{"formula": "AgBaOS", "sg": "C2/m", "xc": "HSE", "volume [Å³/atom]": 21.3}